Relaxed structures from a DFT study of interstitial F at the Ga core of the 30° Shockley partial in GaAs (F-43m)

They can include metastable forms and reference structures, such as a clean host or a free molecule. Learned potentials proposed many of the starting structures, and made any amorphous part.

The defect in the dipole's cell (As288FGa288, charge -1), relaxed in r2SCAN:
577
Lattice="21.4436 -19.6645 0.9696 20.3312 19.6645 -0.8532 0 0 16.0337" pbc="T T T"
As 12.493 9.407 -0.357
Ga 28.722 10.222 -0.287
As 17.196 6.135 -0.183
As 24.153 6.119 -0.153
Ga 19.517 6.944 -0.151
Ga 26.46 6.932 -0.207
As 19.487 9.396 -0.164
As 26.426 9.385 -0.211
Ga 14.826 10.228 -0.23
Ga 21.804 10.207 -0.159
As 14.845 12.684 -0.196
Ga 24.112 13.476 -0.151
As 21.916 2.85 -0.072
Ga 17.263 3.685 -0.118
Ga 24.224 3.665 -0.099
As 21.802 12.662 -0.123
Ga 17.176 13.496 -0.135
As 24.136 15.931 -0.077
Ga 22.029 0.397 0.045
As 17.243 15.949 -0.038
Ga 19.57 16.775 -0.019
As 12.97 -0.455 0.142
Ga 15.215 0.416 0.053
Ga 26.864 -2.868 0.224
Ga 12.986 -2.916 0.287
As 29.256 -6.981 0.403
Ga 10.728 -6.305 0.469
Ga 31.587 -6.169 0.533
As 10.756 -3.895 0.476
As 31.515 -3.737 0.451
Ga 33.727 -2.618 0.52
As 8.39 -7.008 0.595
Ga 6.097 -2.901 0.719
As 6.14 -0.427 0.859
Ga 3.901 0.441 0.966
As 41.223 -0.425 1.099
Ga 38.927 0.405 1.162
As 4.218 2.883 1.203
As 34.222 -0.321 1.345
Ga 6.579 3.686 1.267
As 6.634 6.142 1.37
Ga 34.492 3.744 1.504
As 34.526 6.19 1.536
Ga 8.98 6.929 1.559
Ga 11.334 10.247 1.63
As 11.428 2.811 1.683
As 32.188 3.005 1.677
As 13.69 6.132 1.723
Ga 29.911 6.992 1.67
As 29.89 9.434 1.693
As 9.583 -0.621 1.764
Ga 13.744 3.677 1.798
Ga 27.689 3.67 1.846
As 27.624 6.129 1.788
Ga 16.018 6.951 1.806
As 16 9.405 1.785
As 22.961 9.388 1.841
Ga 18.324 10.219 1.838
Ga 25.271 10.199 1.803
As 25.262 12.651 1.834
As 30.075 -0.429 1.944
As 18.434 2.858 1.91
As 25.388 2.851 1.908
Ga 20.749 3.671 1.92
As 20.681 6.123 1.861
Ga 22.995 6.934 1.851
As 18.334 12.674 1.873
Ga 20.653 13.488 1.892
As 23.223 -0.421 2.047
Ga 25.529 0.396 2.006
As 20.708 15.943 1.975
Ga 23.022 16.773 1.957
As 16.278 -0.414 2.114
Ga 11.766 0.398 2.075
Ga 18.577 0.409 2.069
As 18.727 -16.79 2.209
Ga 21.036 -15.96 2.176
As 21.041 -3.685 2.191
Ga 16.408 -2.866 2.217
Ga 23.355 -2.872 2.192
As 21.103 -13.504 2.251
Ga 16.496 -12.668 2.312
Ga 23.421 -12.687 2.262
As 16.5 -10.217 2.335
As 23.443 -10.23 2.291
Ga 18.808 -9.404 2.291
Ga 25.767 -9.417 2.334
As 18.786 -6.951 2.274
As 25.758 -6.962 2.309
Ga 21.098 -6.137 2.258
As 14.115 -3.702 2.307
As 28.021 -3.685 2.295
Ga 14.153 -6.157 2.352
Ga 28.085 -6.141 2.382
Ga 9.555 -3.009 2.407
Ga 30.344 -2.851 2.361
Ga 32.2 0.66 2.361
As 30.448 -10.263 2.486
Ga 11.875 -9.441 2.466
As 11.859 -6.997 2.495
As 32.809 -6.955 2.556
Ga 7.232 -6.202 2.614
As 7.25 -3.757 2.668
As 35.12 -3.618 2.695
Ga 7.495 0.415 2.746
Ga 35.136 -6.067 2.755
Ga 37.478 -2.907 2.935
As 2.834 -0.426 2.975
Ga 0.548 0.418 3.034
As 37.809 -0.449 3.158
Ga 35.544 0.386 3.283
As 7.797 2.828 3.259
As 35.625 2.875 3.469
Ga 10.17 3.589 3.609
As 10.165 6.071 3.596
Ga 33.378 6.99 3.56
Ga 31.086 3.848 3.692
As 31.049 6.264 3.681
Ga 12.496 6.93 3.704
As 12.498 9.399 3.658
Ga 28.735 10.222 3.717
As 14.928 2.855 3.846
As 28.847 2.851 3.838
As 17.191 6.127 3.826
Ga 26.468 6.943 3.798
As 19.489 9.395 3.843
As 26.432 9.396 3.796
Ga 14.826 10.236 3.774
Ga 21.807 10.21 3.849
As 14.84 12.696 3.794
As 21.92 2.853 3.933
Ga 17.255 3.674 3.895
Ga 24.226 3.667 3.906
As 24.161 6.122 3.853
Ga 19.513 6.941 3.858
As 21.815 12.666 3.882
Ga 17.172 13.496 3.882
Ga 24.128 13.485 3.856
As 24.181 15.945 3.928
Ga 22.065 0.401 4.042
Ga 28.934 0.363 3.964
As 17.224 15.95 3.961
Ga 19.552 16.773 3.991
As 19.768 -0.417 4.064
As 26.637 -0.425 4.054
Ga 15.057 0.412 4.087
As 22.184 -16.784 4.172
Ga 17.582 -15.956 4.233
Ga 24.51 -15.953 4.184
As 17.576 -3.688 4.218
As 24.518 -3.694 4.226
Ga 19.878 -2.868 4.186
As 12.732 -0.434 4.198
As 17.641 -13.498 4.299
As 24.582 -13.498 4.269
Ga 19.949 -12.68 4.265
Ga 26.914 -12.684 4.332
As 19.963 -10.224 4.293
Ga 22.278 -9.41 4.291
As 15.325 -6.961 4.341
As 22.26 -6.956 4.273
Ga 17.629 -6.14 4.28
Ga 24.581 -6.146 4.298
Ga 12.938 -2.883 4.299
Ga 26.834 -2.871 4.262
As 13.047 -10.238 4.438
As 26.948 -10.224 4.352
Ga 15.347 -9.41 4.351
As 29.296 -6.936 4.411
As 31.669 -3.588 4.411
Ga 29.284 -9.406 4.461
Ga 10.668 -6.14 4.486
Ga 31.63 -6.067 4.502
As 10.635 -3.66 4.5
As 8.382 -6.993 4.603
Ga 6.168 -2.902 4.721
Ga 34.087 -2.86 4.785
As 6.419 -0.439 4.817
Ga 32.267 0.651 4.846
Ga 4.093 0.416 4.936
As 41.163 -0.426 5.132
Ga 38.875 0.41 5.203
As 4.25 2.874 5.201
As 34.385 -0.439 5.278
Ga 6.596 3.679 5.26
As 6.647 6.14 5.366
Ga 34.513 3.761 5.488
As 34.533 6.201 5.546
As 32.232 2.976 5.638
Ga 8.987 6.934 5.559
Ga 11.33 10.263 5.628
As 11.386 2.787 5.715
As 13.68 6.113 5.738
Ga 29.903 7.005 5.71
As 29.887 9.443 5.714
Ga 13.725 3.651 5.817
Ga 27.678 3.673 5.825
As 27.619 6.132 5.796
Ga 16.011 6.942 5.814
As 15.997 9.4 5.788
As 22.96 9.385 5.849
Ga 18.324 10.211 5.844
Ga 25.269 10.195 5.812
As 25.256 12.645 5.848
As 30.254 -0.355 5.944
As 18.44 2.858 5.916
As 25.378 2.852 5.918
Ga 20.753 3.671 5.926
As 20.683 6.123 5.868
Ga 22.996 6.933 5.856
As 18.341 12.666 5.876
Ga 20.66 13.486 5.895
Ga 23.03 16.779 5.949
Ga 18.595 0.409 6.04
Ga 25.491 0.397 6.044
As 20.716 15.942 5.969
As 16.303 -0.42 6.06
As 23.196 -0.423 6.075
As 18.72 -16.787 6.221
Ga 21.032 -15.956 6.188
As 21.034 -3.686 6.208
Ga 16.409 -2.871 6.21
Ga 23.345 -2.873 6.21
As 21.101 -13.499 6.261
Ga 16.503 -12.664 6.319
Ga 23.42 -12.676 6.272
As 16.501 -10.213 6.348
As 23.449 -10.22 6.298
Ga 18.809 -9.403 6.303
Ga 25.776 -9.405 6.344
As 18.784 -6.95 6.289
As 25.774 -6.947 6.316
Ga 14.158 -6.16 6.346
Ga 21.096 -6.138 6.271
As 14.117 -3.707 6.285
As 28.078 -3.658 6.291
Ga 30.414 -2.789 6.327
Ga 11.626 0.387 6.273
Ga 11.874 -9.442 6.44
As 11.862 -7 6.436
Ga 28.106 -6.118 6.387
As 30.452 -10.256 6.492
As 32.792 -6.929 6.551
Ga 7.226 -6.214 6.633
Ga 9.521 -3.007 6.625
As 7.224 -3.774 6.715
Ga 35.136 -6.137 6.771
As 35.175 -3.68 6.855
As 2.88 -0.418 6.913
Ga 7.351 0.437 6.948
Ga 37.526 -2.879 6.951
Ga 0.592 0.42 6.99
As 37.71 -0.416 7.201
As 9.517 -0.614 7.256
Ga 35.407 0.44 7.329
As 7.759 2.856 7.288
As 35.603 2.902 7.479
Ga 10.148 3.608 7.631
As 10.155 6.085 7.607
Ga 33.368 7 7.567
Ga 31.091 3.725 7.675
As 31.069 6.181 7.677
Ga 12.49 6.939 7.71
As 12.495 9.41 7.66
Ga 28.721 10.223 7.731
As 28.818 2.878 7.838
As 17.197 6.134 7.833
Ga 26.46 6.931 7.809
As 26.426 9.385 7.806
Ga 14.831 10.222 7.783
As 14.854 12.68 7.81
Ga 29.011 0.43 7.91
As 14.951 2.852 7.853
As 21.915 2.851 7.944
Ga 17.264 3.684 7.899
Ga 24.222 3.666 7.918
As 24.152 6.12 7.864
Ga 19.518 6.943 7.866
As 19.489 9.395 7.853
Ga 21.805 10.207 7.858
As 21.804 12.661 7.894
Ga 17.186 13.491 7.883
Ga 24.113 13.476 7.866
As 24.136 15.931 7.94
As 26.704 -0.412 8.032
As 17.253 15.946 7.967
Ga 19.581 16.776 7.994
As 19.724 -0.415 8.081
Ga 15.216 0.415 8.07
Ga 22.027 0.398 8.061
As 22.196 -16.783 8.171
Ga 17.58 -15.959 8.245
Ga 24.522 -15.954 8.181
As 17.557 -3.684 8.229
As 24.541 -3.684 8.228
Ga 19.861 -2.866 8.196
As 12.97 -0.455 8.159
As 17.638 -13.5 8.31
As 24.588 -13.498 8.268
Ga 19.948 -12.681 8.275
Ga 26.922 -12.692 8.334
As 19.967 -10.224 8.301
Ga 22.283 -9.407 8.3
As 22.27 -6.952 8.28
Ga 17.616 -6.137 8.29
Ga 24.592 -6.138 8.304
Ga 12.986 -2.916 8.305
Ga 26.866 -2.861 8.257
As 13.024 -10.214 8.446
As 26.952 -10.228 8.358
Ga 15.334 -9.409 8.361
As 15.309 -6.956 8.352
As 29.296 -6.933 8.421
As 31.647 -3.582 8.423
Ga 29.285 -9.405 8.469
Ga 10.727 -6.304 8.486
Ga 31.629 -6.062 8.518
As 10.756 -3.895 8.493
As 8.39 -7.007 8.613
Ga 6.098 -2.901 8.736
Ga 34.013 -2.803 8.862
As 6.142 -0.426 8.877
Ga 3.904 0.443 8.984
As 41.236 -0.424 9.111
Ga 38.946 0.409 9.169
As 4.221 2.886 9.221
As 34.171 -0.359 9.29
Ga 6.581 3.689 9.284
As 6.637 6.146 9.386
Ga 34.491 3.753 9.516
As 34.524 6.196 9.549
Ga 8.982 6.935 9.575
Ga 11.33 10.261 9.637
As 11.428 2.81 9.7
As 32.194 2.992 9.69
As 13.691 6.131 9.739
Ga 29.909 6.993 9.689
As 29.89 9.434 9.711
As 9.584 -0.621 9.782
Ga 13.745 3.677 9.815
As 27.623 6.131 9.805
Ga 16.019 6.948 9.822
As 16.001 9.402 9.8
Ga 25.271 10.199 9.82
As 18.435 2.858 9.928
As 25.385 2.852 9.925
Ga 20.749 3.671 9.937
Ga 27.685 3.672 9.865
As 20.681 6.123 9.879
Ga 22.995 6.934 9.869
As 22.961 9.388 9.859
Ga 18.325 10.217 9.855
As 18.336 12.672 9.892
As 25.262 12.651 9.851
Ga 20.656 13.488 9.909
As 30.047 -0.411 9.972
Ga 25.521 0.397 10.024
As 20.709 15.943 9.992
Ga 23.023 16.773 9.974
As 16.279 -0.414 10.131
As 23.218 -0.421 10.063
Ga 11.767 0.398 10.092
Ga 18.578 0.41 10.087
As 18.735 -16.788 10.222
Ga 21.043 -15.957 10.191
As 21.04 -3.685 10.207
Ga 16.407 -2.866 10.235
Ga 23.354 -2.872 10.209
As 21.107 -13.501 10.268
Ga 16.496 -12.668 10.328
Ga 23.425 -12.683 10.278
As 23.449 -10.226 10.306
Ga 18.808 -9.404 10.307
As 18.786 -6.951 10.29
As 25.768 -6.956 10.325
Ga 21.098 -6.137 10.274
As 14.114 -3.702 10.324
As 28.054 -3.677 10.306
As 16.5 -10.217 10.351
Ga 25.774 -9.411 10.35
Ga 14.153 -6.156 10.369
Ga 28.096 -6.131 10.399
Ga 9.555 -3.009 10.425
Ga 30.383 -2.824 10.36
Ga 32.178 0.651 10.407
As 30.45 -10.255 10.503
Ga 11.873 -9.439 10.484
As 11.859 -6.996 10.513
As 32.795 -6.93 10.56
Ga 7.232 -6.201 10.631
As 7.25 -3.756 10.686
Ga 35.137 -6.134 10.771
Ga 7.495 0.415 10.764
As 35.184 -3.681 10.851
Ga 37.537 -2.888 10.947
As 2.834 -0.426 10.992
Ga 0.548 0.419 11.053
As 37.808 -0.434 11.151
Ga 35.534 0.387 11.238
As 7.796 2.828 11.276
As 35.627 2.874 11.465
Ga 10.17 3.588 11.625
As 10.164 6.072 11.611
Ga 33.377 6.99 11.576
Ga 31.087 3.837 11.707
As 31.05 6.256 11.696
Ga 12.493 6.933 11.717
As 12.494 9.403 11.667
Ga 28.735 10.223 11.735
As 17.19 6.128 11.844
Ga 26.468 6.943 11.816
As 26.432 9.396 11.814
Ga 14.826 10.224 11.791
As 14.84 12.682 11.821
As 14.928 2.855 11.863
As 28.842 2.853 11.855
Ga 17.255 3.674 11.912
Ga 24.225 3.667 11.925
As 24.161 6.122 11.87
Ga 19.513 6.94 11.875
As 19.489 9.395 11.861
Ga 21.807 10.21 11.867
As 21.815 12.667 11.901
Ga 17.171 13.495 11.899
Ga 24.128 13.486 11.873
As 24.18 15.945 11.946
Ga 28.912 0.368 12
As 21.92 2.852 11.951
As 17.227 15.95 11.99
Ga 19.554 16.774 12.01
As 19.768 -0.417 12.081
As 26.623 -0.429 12.069
Ga 15.058 0.412 12.104
Ga 22.065 0.401 12.06
As 22.184 -16.783 12.19
Ga 17.584 -15.956 12.244
Ga 24.51 -15.953 12.201
As 17.575 -3.689 12.234
As 24.526 -3.693 12.236
Ga 19.878 -2.868 12.202
As 12.733 -0.434 12.215
As 17.642 -13.498 12.314
As 24.583 -13.498 12.286
Ga 19.949 -12.68 12.28
Ga 26.914 -12.683 12.35
As 19.963 -10.224 12.308
Ga 22.279 -9.41 12.306
As 22.262 -6.956 12.288
Ga 17.628 -6.141 12.297
Ga 24.583 -6.145 12.313
Ga 12.938 -2.883 12.317
Ga 26.848 -2.875 12.279
As 26.95 -10.223 12.369
Ga 15.346 -9.411 12.368
As 15.325 -6.962 12.357
As 29.299 -6.931 12.43
As 31.669 -3.577 12.434
As 13.047 -10.239 12.454
Ga 29.285 -9.402 12.48
Ga 10.668 -6.141 12.504
Ga 31.632 -6.054 12.527
As 10.635 -3.661 12.517
As 8.382 -6.993 12.62
Ga 6.167 -2.902 12.739
As 6.417 -0.438 12.834
Ga 34.048 -2.808 12.881
Ga 32.272 0.624 12.89
Ga 4.089 0.415 12.955
As 41.151 -0.425 13.145
As 34.429 -0.399 13.25
Ga 38.859 0.41 13.223
As 4.247 2.871 13.219
Ga 6.594 3.676 13.277
As 6.645 6.136 13.382
Ga 34.514 3.752 13.496
As 34.533 6.195 13.558
Ga 8.985 6.929 13.575
Ga 11.328 10.256 13.643
As 11.386 2.787 13.731
As 32.234 2.964 13.651
Ga 29.904 7.003 13.725
As 29.888 9.441 13.73
Ga 13.724 3.653 13.833
Ga 27.678 3.675 13.844
As 13.678 6.114 13.753
As 27.619 6.133 13.814
Ga 16.009 6.942 13.831
As 15.994 9.399 13.809
Ga 25.269 10.195 13.83
As 30.241 -0.365 13.947
As 18.44 2.858 13.933
As 25.379 2.851 13.936
Ga 20.753 3.671 13.944
As 20.683 6.123 13.885
Ga 22.996 6.933 13.874
As 22.96 9.385 13.866
Ga 18.322 10.212 13.861
As 25.256 12.645 13.865
As 18.338 12.667 13.895
Ga 20.657 13.488 13.912
As 20.712 15.944 13.991
Ga 23.027 16.779 13.967
As 16.303 -0.42 14.077
As 23.196 -0.424 14.093
Ga 18.596 0.409 14.058
Ga 25.492 0.395 14.065
As 18.714 -16.787 14.236
Ga 21.027 -15.958 14.204
As 21.037 -3.686 14.222
Ga 16.409 -2.872 14.227
Ga 23.35 -2.875 14.221
As 21.099 -13.501 14.278
Ga 16.502 -12.666 14.335
Ga 23.417 -12.678 14.288
As 23.445 -10.223 14.314
Ga 18.809 -9.403 14.319
As 18.784 -6.951 14.305
As 25.77 -6.951 14.331
Ga 21.096 -6.139 14.286
As 14.117 -3.708 14.302
As 28.088 -3.655 14.299
Ga 11.625 0.387 14.289
As 16.501 -10.215 14.364
Ga 25.772 -9.409 14.36
Ga 14.158 -6.16 14.363
Ga 28.097 -6.113 14.401
Ga 30.457 -2.794 14.396
As 30.448 -10.264 14.509
Ga 11.875 -9.444 14.458
As 11.863 -7.002 14.453
As 32.782 -6.941 14.575
Ga 9.521 -3.007 14.642
Ga 7.225 -6.214 14.65
As 7.224 -3.774 14.732
Ga 35.126 -6.149 14.796
As 35.182 -3.706 14.868
As 2.871 -0.418 14.931
Ga 37.516 -2.878 14.981
Ga 0.577 0.416 15.009
Ga 7.35 0.435 14.964
F 32.822 -1.618 15.163
As 37.695 -0.413 15.221
As 9.516 -0.614 15.272
As 7.758 2.854 15.305
Ga 35.388 0.453 15.358
As 35.605 2.912 15.493
Ga 10.148 3.606 15.648
As 10.154 6.083 15.624
Ga 33.373 6.993 15.584
Ga 31.093 3.725 15.686
As 31.071 6.18 15.692
Ga 12.489 6.938 15.726
Ga 29.023 0.425 15.921
As 14.949 2.854 15.869
As 28.821 2.875 15.854
As 26.711 -0.415 16.049
As 19.725 -0.415 16.099
As 22.188 -16.787 16.189
Ga 24.514 -15.961 16.199
As 17.559 -3.684 16.245
As 24.538 -3.685 16.243
Ga 19.864 -2.867 16.212
Ga 17.579 -15.955 16.264
As 17.639 -13.497 16.327
As 24.579 -13.508 16.285
Ga 19.947 -12.68 16.292
As 19.966 -10.224 16.318
Ga 22.281 -9.408 16.317
As 22.268 -6.954 16.296
Ga 17.616 -6.138 16.307
Ga 24.589 -6.14 16.319
Ga 26.911 -12.707 16.351
As 26.933 -10.249 16.375
Ga 15.335 -9.41 16.377
As 15.31 -6.957 16.369
As 13.027 -10.22 16.463
Ga 29.262 -9.439 16.487
